formula; space group; method; density of states at the Fermi level with spin-orbit coupling [per eV per atom]
PdPt4Zn5; P4/mmm; r2SCAN meta-GGA; 0.20